amorphous InGaZnO4, O atom (bonded to 2 In and 1 Ga; 3.87 Å from the defect) at interstitial H (charge +1; as a hydroxyl; nearest metals Ga at 2.5 Å, Ga at 2.6 Å, In at 2.6 Å, Ga at 2.9 Å and Zn at 3.1 Å) by HSE06 on r2SCAN geometries (remark: such values missed their lab check; a learned potential made the glass) -> ¹⁷O quadrupole coupling constant (C_Q) 6.12 MHz